Simulation summary

LAK on r2SCAN geometries predicts that an In atom (bonded to 6 O; 3.76 Å from the defect) at interstitial H (charge -1; as H on metal; nearest metals In at 1.7 Å, Ga at 2.4 Å, Ga at 2.9 Å, In at 2.9 Å and In at 3.2 Å) in amorphous In-Ga-Zn oxide (In:Ga:Zn = 3:1:1) (remark: such values missed their lab check, which had only other elements; a learned potential made the glass; usually not the lowest form at this charge) has a quadrupole coupling C_Q of ¹¹⁵In of 161 MHz. r2SCAN with semicore states predicts that an In atom (bonded to 6 O at 2.09 to 2.36 Å) (the lower in coupling of 2 such) in amorphous mixed oxide of indium, gallium and zinc in the atomic proportions 3:2:1 (defect-free quenched configuration #5) (remark: such values missed their lab check, which had only other elements; a learned potential made the glass) has a quadrupole coupling C_Q of ¹¹⁵In of -263 MHz. r2SCAN meta-GGA gives an In atom (bonded to 5 O; 3.16 Å from the defect) at an O vacancy (charge 0; the missing O was bonded to 3 In; nearest metals In at 1.7 Å, In at 2.3 Å, In at 2.5 Å, In at 3.0 Å and In at 3.2 Å) in amorphous In-Zn mixed oxide with a molar In-to-Zn ratio of 2:1 (remark: such values missed their lab check, which had only other elements; a learned potential made the glass; the structure isn't a minimum in HSE06) a quadrupole coupling C_Q of ¹¹⁵In of 333 MHz and a field-gradient asymmetry η of 0.20. LAK on r2SCAN geometries predicts that an In atom (bonded to 6 O at 2.10 to 2.35 Å) in amorphous In-Ga mixed oxide with a molar In-to-Ga ratio of 2:1 (defect-free quenched configuration #7) (remark: such values missed their lab check, which had only other elements; a learned potential made the glass) has a quadrupole coupling C_Q of ¹¹⁵In of -225 MHz.